First-principles data

Within LDA, Heusler Rh$_2$CuSn (Fm-3m, cubic) is found to have a density of electronic states g(E) within roughly 0.2 eV on either side of the Fermi level of 0.388 states/eV per atom and a Fermi-surface average of v$_F$ of 5.240 10⁵ m/s.
Within LDA, AuNi2ZnN (#123) (lattice parameters set to MgNi2AuN values) is found to have a density of electronic states g(E) within roughly 0.2 eV on either side of the Fermi level of 0.679 states/eV per atom and a maximum local spin moment of 0.000 μB.
TiCuAl$_2$ (P4/mmm, tetragonal) was studied in LDA, where its density of electronic states g(E) within roughly 0.2 eV on either side of the Fermi level equals 0.451 states/eV per atom and its Fermi-surface average of v$_F$ equals 4.616 10⁵ m/s.
NbSn$_2$S$_2$Se$_4$ (P3m1, trigonal) was studied in r²SCAN+rVV10, where its density of electronic states g(E) within roughly 0.2 eV on either side of the Fermi level equals 0.295 states/eV per atom.
W$_3$RhAl$_4$ (Cmmm, orthorhombic) was studied in BEEF-vdW, where its density of electronic states g(E) within roughly 0.2 eV on either side of the Fermi level equals 0.486 states/eV per atom.
Ir2InPb (P4/mmm) was studied in AM05, where its density of electronic states g(E) within roughly 0.2 eV on either side of the Fermi level equals 0.365 states/eV per atom and its Fermi-surface average of v$_F$ equals 7.056 10⁵ m/s.
Mg$_3$Sr (Fm-3m, cubic) was studied in PBEsol (remark: doubtful: the k-mesh, or the interpolation on it, may be too coarse), where its density of electronic states g(E) within roughly 0.2 eV on either side of the Fermi level equals 0.681 states/eV per atom and its Fermi-surface average of v$_F$ equals 5.188 10⁵ m/s.
AuPd$_4$In (P3m1, trigonal) was studied in r²SCAN+SOC, where its density of electronic states g(E) within roughly 0.2 eV on either side of the Fermi level equals 0.894 states/eV per atom.
BaIr$_2$P$_2$ (I4/mmm, tetragonal) was studied in HSE06, where its density of electronic states g(E) within roughly 0.2 eV on either side of the Fermi level equals 0.420 states/eV per atom.
Nb5Cr (Cmmm) (at 20 GPa) was studied in HISS, where its density of electronic states g(E) within roughly 0.2 eV on either side of the Fermi level equals 0.836 states/eV per atom.
Within r²SCAN+rVV10, Mg$_4$ScAg (P4/mmm, tetragonal) is found to have a density of electronic states g(E) within roughly 0.2 eV on either side of the Fermi level of 0.605 states/eV per atom.
Within PBEsol, ordered Ta$_{0.4}$Nb$_{0.6}$N (P-6m2, hexagonal) is found to have a density of electronic states g(E) within roughly 0.2 eV on either side of the Fermi level of 0.089 states/eV per atom, a modulus of rigidity (Hill average) of 239.7 GPa, a Young's modulus (Voigt–Reuss–Hill average) of 584.9 GPa, an elastic stiffness constant C$_{11}$ of 631.6 GPa, an elastic stiffness constant C$_{12}$ of 218.0 GPa and an elastic stiffness constant C$_{13}$ of 153.5 GPa.
CaY2Pt3 (P4/mmm) (on the lattice of CaSc2Pt3) was studied in r2SCAN, where its density of electronic states g(E) within roughly 0.2 eV on either side of the Fermi level equals 0.409 states/eV per atom, its directionally averaged bare plasma frequency equals 6.827 eV, its in-plane Drude plasma frequency equals 6.791 eV, its ω$_p$ ∥ c equals 6.899 eV, its (ρλ)_avg over directions equals 9.922 10⁻¹⁶ Ω m² and its ab-plane ρ × λ equals 9.916 10⁻¹⁶ Ω m².
ZrW$_3$B$_4$ (Pmm2, orthorhombic) was studied in LAK, where its density of electronic states g(E) within roughly 0.2 eV on either side of the Fermi level equals 0.310 states/eV per atom.
TaSn (P2$_1$3, cubic) was studied in PBEsol, where its density of electronic states g(E) within roughly 0.2 eV on either side of the Fermi level equals 0.371 states/eV per atom, its modulus of rigidity (Hill average) equals 50.09 GPa, its Young's modulus (Voigt–Reuss–Hill average) equals 135.9 GPa, its elastic stiffness constant C$_{11}$ equals 247.2 GPa, its elastic stiffness constant C$_{12}$ equals 114.0 GPa and its elastic stiffness constant C$_{44}$ equals 41.34 GPa.
CoTeI (Pmmn, orthorhombic) (uniaxially strained by +2.4% along [100]) was studied in LDA, where its density of electronic states g(E) within roughly 0.2 eV on either side of the Fermi level equals 0.489 states/eV per atom, its E(ε) − E(0) equals 5.414 meV per atom and its uniaxial stress σ (positive in tension) equals 2.875 GPa.